First-principles data

With ωB97M-V/C-PCM//B3LYP-D4, we obtain for F⁻ attack on a Sn(OH)₃-OSn(OH)₃ cluster representing SnO₂ with Sn–O bond rupture in aqueous medium (extra explicit waters: 2, etchant: 1 M, path: new group binds to the metal first) (remark: this method missed its lab check; includes the metal's uptake of water; the metal may hold too few waters; forms with a further bridge, which can be much lower, were left out) a ΔG of the reactant complex vs. separated reactants (25 °C) of -87.9 kJ/mol, a ΔG at 25 °C from the separated reactants to the first transition state (Sn–F bond formation with hydrogen transfer) of -74.8 kJ/mol, a ΔG of the intermediate vs. separated reactants (bond intact, new ligand other than H2O on the metal, 25 °C) of -132.5 kJ/mol, a ΔG of TS2 vs. separated reactants (Sn–O cleavage, 25 °C) of -83.7 kJ/mol and a Gibbs free energy change from the separated reactants to the product complex at 25 °C of -91.7 kJ/mol.
Calculations on the aqueous oxidation of the Si-Si bond of SiH3-SiH3 (a cluster model of silicon) by H2O2 with HF (one-step oxidation by 1 molar preassociated etchant with 3 added explicit waters) with DLPNO-CCSD(T)/CBS//B3LYP-D4 plus ωB97M-V/SMD solvation (remark: this method missed its lab check) yield a ΔG of the reactant complex vs. separated reactants (25 °C) of 28.4 kJ/mol, a Gibbs energy of the transition state relative to the separated reactants (2 Si-O bonds form, Si-Si breaks, O-O breaks and 4 H transfers, 25 °C) of 133.7 kJ/mol and a Gibbs free energy change from the separated reactants to the product complex at 25 °C of -487.8 kJ/mol.
Calculations on the breaking of the Zr-O bond in a cluster model of ZrO₂, ZrF₃-OZr(OH)₃, on reaction with HF in the aqueous phase (extra explicit waters: 3, etchant: 1 M, path: new group binds to the metal first) with PBE0-D3(BJ)/SMD//B3LYP-D4 (remark: this method missed its lab check; includes the metal's uptake of water; the metal may hold too few waters; forms with a further bridge, which can be much lower, were left out) yield a ΔG of the reactant complex vs. separated reactants (25 °C) of -69.8 kJ/mol, a ΔG at 25 °C from the separated reactants to the first transition state (Zr–F bond formation with hydrogen transfer) of -37.8 kJ/mol, a ΔG of the intermediate vs. separated reactants (bond intact, new ligand other than H2O on the metal, 25 °C) of -115.7 kJ/mol, a ΔG of TS2 vs. separated reactants (Zr–O cleavage, 25 °C) of -65.7 kJ/mol and a Gibbs free energy change from the separated reactants to the product complex at 25 °C of -76.8 kJ/mol.
Calculations on the aqueous cleavage of the Si-N bond of Si(NH2)3-NH2 (a cluster model of silicon nitride) by H2O2 (keeping its O-O bond) (3 additional explicit water molecules, 1 M etchant, associative mechanism) with DLPNO-CCSD(T)/CBS//B3LYP-D4 plus ωB97M-V/SMD solvation (remark: this method missed its lab check) yield a ΔG of the reactant complex vs. separated reactants (25 °C) of 14.1 kJ/mol, a ΔG of TS1 for Si-O bond formation at 25 °C with respect to the separate reactants of 58.9 kJ/mol, a ΔG(INT) vs. separated reactants (adduct, 25 °C) of -3.8 kJ/mol, a ΔG of TS2 vs. separated reactants (Si–N cleavage, 25 °C) of 13.6 kJ/mol and a Gibbs free energy change from the separated reactants to the product complex at 25 °C of -47.8 kJ/mol.
Calculations on the aqueous oxidation of the Si-Si bond of Si(SiH3)2(OH)-SiH3 (a cluster model of silicon) by HO2⁻ (4 further explicit waters, etchant at 1 mol/L, multistep oxidation) with LC-ωPBE-D3(BJ)/SMD//B3LYP-D4 (remark: this method missed its lab check) yield a ΔG of the reactant complex vs. separated reactants (25 °C) of -12.3 kJ/mol, a ΔG of TS1 for Si-O bond formation at 25 °C with respect to the separate reactants of 27.7 kJ/mol, a ΔG(INT) vs. separated reactants (adduct, 25 °C) of 11.2 kJ/mol, a Gibbs free energy of TS2 (Si–O formation, Si–Si and O–O cleavage, H transfer) relative to the separated reactants at 25 °C of 48.1 kJ/mol and a Gibbs free energy change from the separated reactants to the product complex at 25 °C of -522.9 kJ/mol.
Calculations on the H₂PO₄⁻-assisted reaction Si(OSiH₃)F₂-OSiH₃ + H2O (aq, Si-O cleavage, SiO₂ cluster model) (3 additional explicit water molecules, 1 M etchant, associative mechanism) with ωB97M-V/C-PCM//B3LYP-D4 (remark: this method missed its lab check) yield a ΔG of the reactant complex vs. separated reactants (25 °C) of 25.7 kJ/mol, a ΔG of TS1 for Si-O bond formation at 25 °C with respect to the separate reactants of 38.0 kJ/mol, a relative free energy ΔG of the adduct IM1 at 25 °C (separated reactants taken as zero) of 26.5 kJ/mol, a free energy of intermediate 2 (an adduct) with respect to the isolated reactants at 25 °C of 12.9 kJ/mol, a free energy of adduct intermediate IM3 with respect to the isolated reactants at 25 °C of 33.1 kJ/mol and a relative Gibbs energy of TS4 (Si-O bond breaking, 25 °C, separated reactants set to zero) of 36.9 kJ/mol.
Calculations on the aqueous oxidation of the Ge-Si bond of GeF3-SiH3 (a cluster model of SiGe) by HO2⁻ (3 further explicit waters, etchant at 1 mol/L, multistep oxidation) with PBE0-D3(BJ)/SMD//B3LYP-D4 (remark: this method missed its lab check) yield a ΔG of the reactant complex vs. separated reactants (25 °C) of 25.3 kJ/mol, a ΔG of INT relative to isolated reactants at 25 °C (bond broken, vacated site empty) of -121.3 kJ/mol, a Gibbs energy of the second transition state relative to the separated reactants (Ge-O forms and O-O breaks, 25 °C) of -65.1 kJ/mol and a Gibbs free energy change from the separated reactants to the product complex at 25 °C of -490.1 kJ/mol.
Calculations on Ge cluster model GeH₂(GeH₃)-GeH₃ undergoing Ge-Ge oxidation by HO₂⁻ in water (oxidation in a single elementary step, 1 molar etchant, 3 more waters included explicitly) with PBE0-D3(BJ)/SMD//B3LYP-D4 (remark: this method missed its lab check) yield a ΔG of the reactant complex vs. separated reactants (25 °C) of 18.7 kJ/mol, a Gibbs energy of the transition state relative to the separated reactants (2 Ge-O bonds form, Ge-Ge breaks, O-O breaks and H transfer, 25 °C) of 109.8 kJ/mol and a Gibbs free energy change from the separated reactants to the product complex at 25 °C of -308.3 kJ/mol.
With LC-ωPBE-D3(BJ)/SMD//B3LYP-D4, we obtain for aqueous Si-O scission with OH⁻ as the etching species (Si(OH)₃-OSi(OH)F₂ cluster for SiO₂) (3 additional explicit water molecules, 1 M etchant, associative mechanism) (remark: this method missed its lab check) a ΔG of the reactant complex vs. separated reactants (25 °C) of -44.2 kJ/mol, a Gibbs activation energy ΔG‡ of TS1 measured from the separate reactants (2 H transfers with formation of the Si-O bond, 25 °C) of 20.4 kJ/mol, a ΔG(INT) vs. separated reactants (adduct, 25 °C) of -17.6 kJ/mol, a ΔG of TS2 vs. separated reactants (Si–O cleavage, 25 °C) of 6.7 kJ/mol and a Gibbs free energy change from the separated reactants to the product complex at 25 °C of -37.0 kJ/mol.
With ωB97M-V/C-PCM//B3LYP-D4, we obtain for the aqueous reaction Si(NH₂)₂(OH)-NHSiH₃ + H₂PO₄⁻ (Si–N scission, SiN_x cluster model) (3 additional explicit water molecules, 1 M etchant, associative mechanism) (remark: this method missed its lab check) a ΔG of the reactant complex vs. separated reactants (25 °C) of 18.2 kJ/mol, a ΔG at 25 °C from the separated reactants to the first transition state (Si–O bond formation with hydrogen transfer) of 49.9 kJ/mol, a relative free energy ΔG of the adduct IM1 at 25 °C (separated reactants taken as zero) of -20.2 kJ/mol, a ΔG‡(TS2, H transfer) measured from the separated reactants at 25 °C of 8.3 kJ/mol, a free energy of intermediate 2 (an adduct) with respect to the isolated reactants at 25 °C of 2.3 kJ/mol and a Gibbs free energy change from the separated reactants to the product complex at 25 °C of -24.7 kJ/mol.
With PBE0-D3(BJ)/SMD//B3LYP-D4, we obtain for F⁻ attack on a Ge(SiH₃)₂F-SiH₃ cluster representing SiGe with Ge–Si bond rupture in aqueous medium (with 3 extra water molecules treated explicitly, 1 mol L⁻¹ etchant, direct pathway involving no adduct) (remark: this method missed its lab check) a ΔG of the reactant complex vs. separated reactants (25 °C) of 27.8 kJ/mol, a Gibbs energy of the transition state relative to the separated reactants (Ge-F forms, Ge-O forms, Ge-Si breaks and H transfer, 25 °C) of 151.8 kJ/mol and a Gibbs free energy change from the separated reactants to the product complex at 25 °C of 26.4 kJ/mol.
Calculations on the aqueous cleavage of the Si-O bond of Si(CH2Cl)(OH)2-OSiH3 (a cluster model of a low-k film or a silane's monolayer) by HF (3 additional explicit water molecules, 1 M etchant, associative mechanism) with ωB97M-V/SMD//B3LYP-D4 (remark: this method missed its lab check) yield a ΔG of the reactant complex vs. separated reactants (25 °C) of 19.3 kJ/mol, a Gibbs activation energy ΔG‡ of TS1 measured from the separate reactants (2 H transfers with formation of the Si-F bond, 25 °C) of 54.6 kJ/mol, a relative free energy ΔG of the adduct IM1 at 25 °C (separated reactants taken as zero) of 51.7 kJ/mol, a free energy of intermediate 2 (an adduct) with respect to the isolated reactants at 25 °C of 44.3 kJ/mol and a Gibbs free energy change from the separated reactants to the product complex at 25 °C of 14.2 kJ/mol.
Calculations on the aqueous cleavage of the Si-O bond of Si(OSi(OH)3)2(OH)-OSi(OH)3 (a cluster model of SiO2) by acid hydrolysis with H3O⁺ (3 additional explicit water molecules, 1 M etchant, associative mechanism) with ωB97M-V/SMD//B3LYP-D4 (remark: this method missed its lab check; probably too high, as the hydronium must stay beside the bond) yield a ΔG of the reactant complex vs. separated reactants (25 °C) of 30.4 kJ/mol, a ΔG of TS1 for Si-O bond formation at 25 °C with respect to the separate reactants of 92.8 kJ/mol, a relative free energy ΔG of the adduct IM1 at 25 °C (separated reactants taken as zero) of 91.5 kJ/mol, a free energy of intermediate 2 (an adduct) with respect to the isolated reactants at 25 °C of 91.7 kJ/mol, a Gibbs free energy change from the isolated reactants to the third transition state (coupled Si-O cleavage and H transfer) at 25 °C of 92.9 kJ/mol and a Gibbs free energy change from the separated reactants to the product complex at 25 °C of 51.2 kJ/mol.
With r2SCAN-D4/SMD//B3LYP-D4, we obtain for aqueous Si-H hydrolysis of the SiGe model cluster Si(GeH₃)(SiH₃)₂-H by H2O (associative mechanism, in pure water, 3 extra water molecules treated explicitly) (remark: this method missed its lab check) a ΔG of the reactant complex vs. separated reactants (25 °C) of 23.2 kJ/mol, a ΔG(INT) vs. separated reactants (adduct, 25 °C) of 106.0 kJ/mol, a G_TS2 − ΣG(isolated reactants) at 25 °C (cleavage of the Si–H bond accompanied by 2 H transfers) of 118.5 kJ/mol and a Gibbs free energy change from the separated reactants to the product complex at 25 °C of -26.3 kJ/mol.
With PBE0-D3(BJ)/SMD//B3LYP-D4, we obtain for the aqueous cleavage of the Si-N bond of Si(NH2)2F-NHSiH3 (a cluster model of silicon nitride) by acid hydrolysis with H3O⁺ (3 further explicit waters, etchant at 1 mol/L, associative path) (remark: this method missed its lab check) a ΔG of the reactant complex vs. separated reactants (25 °C) of -7.6 kJ/mol, a ΔG of TS1 for Si-O bond formation at 25 °C with respect to the separate reactants of 9.5 kJ/mol, a relative free energy ΔG of the adduct IM1 at 25 °C (separated reactants taken as zero) of -12.2 kJ/mol, a ΔG‡(TS2, H transfer) measured from the separated reactants at 25 °C of -13.7 kJ/mol, a free energy of intermediate 2 (an adduct) with respect to the isolated reactants at 25 °C of -22.9 kJ/mol and a free energy of adduct intermediate IM3 with respect to the isolated reactants at 25 °C of -64.1 kJ/mol.
Calculations on the aqueous cleavage of the Si-C bond of Si(OSiH3)2(OH)-CH3 (a cluster model of a low-k organosilicate) by acid hydrolysis with H3O⁺ (3 further explicit waters, etchant at 1 mol/L, dissociative path) with PBE0-D3(BJ)/SMD//B3LYP-D4 (remark: this method missed its lab check; probably too high, as the hydronium must stay beside the bond) yield a ΔG of the reactant complex vs. separated reactants (25 °C) of 32.5 kJ/mol, a Gibbs energy of the first transition state relative to the separated reactants (Si-C breaks and 3 H transfers, 25 °C) of 185.7 kJ/mol, a Gibbs energy of the first intermediate relative to the separated reactants (with the bond broken and nothing in its place, 25 °C) of 175.6 kJ/mol, a Gibbs energy of the second intermediate relative to the separated reactants (with the bond whole, 25 °C) of 185.2 kJ/mol and a Gibbs free energy change from the separated reactants to the product complex at 25 °C of -42.7 kJ/mol.
With DLPNO-CCSD(T)/CBS//B3LYP-D4 plus ωB97M-V/SMD solvation, we obtain for the aqueous cleavage of the B-N bond of B(OH)2-NHB(NH2)2 (a cluster model of boron nitride) by OH⁻ (3 additional explicit water molecules, 1 M etchant, associative mechanism) (remark: this method missed its lab check) a ΔG of the reactant complex vs. separated reactants (25 °C) of 1.0 kJ/mol, a ΔG at 25 °C from the separated reactants to the first transition state (B–O bond formation with hydrogen transfer) of 68.4 kJ/mol, a relative free energy ΔG of the adduct IM1 at 25 °C (separated reactants taken as zero) of 24.1 kJ/mol, a ΔG‡(TS2, H transfer) measured from the separated reactants at 25 °C of 43.2 kJ/mol, a free energy of intermediate 2 (an adduct) with respect to the isolated reactants at 25 °C of 29.9 kJ/mol and a relative Gibbs energy of TS3 (B-N scission, 25 °C, separated reactants = 0) of 42.5 kJ/mol.
With ωB97M-V/SMD//B3LYP-D4, we obtain for the aqueous oxidation of the Si-Si bond of SiH2(OH)-SiH2CH3 (a cluster model of carbon-doped silicon) by peracetic acid (3 extra explicit H2O, [etchant] = 1 M, multistep oxidation pathway) (remark: this method missed its lab check) a ΔG of the reactant complex vs. separated reactants (25 °C) of 18.3 kJ/mol, a relative free energy ΔG of the adduct IM1 at 25 °C (separated reactants taken as zero) of 73.5 kJ/mol, a free energy of intermediate 2 (an adduct) with respect to the isolated reactants at 25 °C of 32.7 kJ/mol, a Gibbs energy of the third transition state relative to the separated reactants (2 Si-O bonds form, Si-Si breaks and O-O breaks, 25 °C) of 74.2 kJ/mol and a Gibbs free energy change from the separated reactants to the product complex at 25 °C of -536.2 kJ/mol.
With PBE0-D3(BJ)/SMD//B3LYP-D4, we obtain for the aqueous cleavage of the Al-O bond of Al(OH)2(H2O)-OSi(OH)3 (a cluster model of a silicate of Al) by HF2⁻ with NH4⁺ (3 additional explicit water molecules, 1 M preassociated etchant, incoming ligand binds to the metal first) (remark: this method missed its lab check; includes the metal's uptake of water; the metal may hold too few waters; forms with a further bridge, which can be much lower, were left out) a ΔG of the reactant complex vs. separated reactants (25 °C) of -30.0 kJ/mol, a ΔG at 25 °C from the separated reactants to the first transition state (Al–F bond formation with hydrogen transfer) of -1.2 kJ/mol, a relative Gibbs energy of intermediate 1 (bond intact, new group other than H2O on the metal center, 25 °C, separated reactants = 0) of -56.8 kJ/mol, a Gibbs free energy change ΔG on going from the separated reactants to the second TS (Al–F bond formation) at 25 °C of -28.7 kJ/mol, a Gibbs energy of the 2nd intermediate with respect to the infinitely separated reactants at 25 °C (bond retained, new group other than water coordinated to the metal) of -91.6 kJ/mol and a ΔG‡ for H transfer via TS3 measured from the separated reactants at 25 °C of -31.5 kJ/mol.
With PBE0-D3(BJ)/SMD//B3LYP-D4, we obtain for the aqueous cleavage of the Si-Si bond of SiF-Si at a corner of a ten-atom cage cut from silicon and capped with H, as on a (111) face (a cluster model of silicon) by water (associative mechanism, in pure water, 3 extra water molecules treated explicitly) (remark: this method missed its lab check) a ΔG of the reactant complex vs. separated reactants (25 °C) of 20.9 kJ/mol, a ΔG of TS1 for Si-O bond formation at 25 °C with respect to the separate reactants of 81.1 kJ/mol, a ΔG(INT) vs. separated reactants (adduct, 25 °C) of 70.7 kJ/mol, a ΔG‡ of TS2 for Si–Si scission with 2 H transfers at 25 °C, measured from the separated reactants of 105.7 kJ/mol and a Gibbs free energy change from the separated reactants to the product complex at 25 °C of -37.9 kJ/mol.
With r2SCAN-D4/SMD//B3LYP-D4, we obtain for aqueous Ge-O scission with H₂O₂ as the etching species (no O-O cleavage, Ge(OH)₃-OGeH₃ cluster for GeO₂) (3 additional explicit water molecules, 1 M etchant, associative mechanism) (remark: this method missed its lab check) a ΔG of the reactant complex vs. separated reactants (25 °C) of 12.4 kJ/mol, a relative free energy ΔG of the adduct IM1 at 25 °C (separated reactants taken as zero) of 37.7 kJ/mol, a ΔG‡(TS2, H transfer) measured from the separated reactants at 25 °C of 37.0 kJ/mol, a free energy of intermediate 2 (an adduct) with respect to the isolated reactants at 25 °C of 34.7 kJ/mol, a free energy of adduct intermediate IM3 with respect to the isolated reactants at 25 °C of 29.3 kJ/mol and a relative Gibbs energy of TS4 (Ge-O bond breaking, 25 °C, separated reactants set to zero) of 41.5 kJ/mol.
With ωB97M-V/C-PCM//B3LYP-D4, we obtain for the aqueous cleavage of the Si-O bond of Si(OH)3-OSiH3 (a cluster model of SiO2) by water (helped by acetic acid) (3 additional explicit water molecules, 1 M etchant, associative mechanism) (remark: this method missed its lab check) a ΔG of the reactant complex vs. separated reactants (25 °C) of 9.4 kJ/mol, a ΔG of TS1 for Si-O bond formation at 25 °C with respect to the separate reactants of 62.6 kJ/mol, a relative free energy ΔG of the adduct IM1 at 25 °C (separated reactants taken as zero) of 60.4 kJ/mol, a ΔG‡(TS2, H transfer) measured from the separated reactants at 25 °C of 88.2 kJ/mol, a free energy of intermediate 2 (an adduct) with respect to the isolated reactants at 25 °C of 85.6 kJ/mol and a free energy of adduct intermediate IM3 with respect to the isolated reactants at 25 °C of 72.0 kJ/mol.
Calculations on the aqueous cleavage of the Hf-N bond of Hf(NH2)3-NHHf(NH2)3 (a cluster model of a nitrogen-rich nitride of Hf) by F⁻ (extra explicit waters: 3, etchant: 1 M, path: new group binds to the metal first) with PBE0-D3(BJ)/SMD//B3LYP-D4 (remark: this method missed its lab check; includes the metal's uptake of water; the metal may hold too few waters; forms with a further bridge, which can be much lower, were left out) yield a ΔG of the reactant complex vs. separated reactants (25 °C) of -235.3 kJ/mol, a ΔG of TS1 for Hf-F bond formation at 25 °C with respect to the separate reactants of -208.2 kJ/mol, a ΔG of the intermediate vs. separated reactants (bond intact, new ligand other than H2O on the metal, 25 °C) of -262.7 kJ/mol, a ΔG of TS2 vs. separated reactants (Hf–N cleavage, 25 °C) of -229.4 kJ/mol and a Gibbs free energy change from the separated reactants to the product complex at 25 °C of -266.1 kJ/mol.
Calculations on the aqueous reaction SiF₃-NHSiH₃ + HF + H₃PO₄ (Si–N cleavage, silicon nitride cluster model) (extra explicit H2O: 3, etchant: 1 mol/L, preassociated, mechanism: associative) with PBE0-D3(BJ)/SMD//B3LYP-D4 (remark: this method missed its lab check) yield a ΔG of the reactant complex vs. separated reactants (25 °C) of 25.4 kJ/mol, a ΔG at 25 °C from the separated reactants to the first transition state (Si–F bond formation with hydrogen transfer) of 31.6 kJ/mol, a relative free energy ΔG of the adduct IM1 at 25 °C (separated reactants taken as zero) of 2.7 kJ/mol, a ΔG‡(TS2, H transfer) measured from the separated reactants at 25 °C of 1.9 kJ/mol, a free energy of intermediate 2 (an adduct) with respect to the isolated reactants at 25 °C of -14.0 kJ/mol and a free energy of the Si–O bond-forming transition state TS3 relative to the isolated reactants at 25 °C of -7.8 kJ/mol.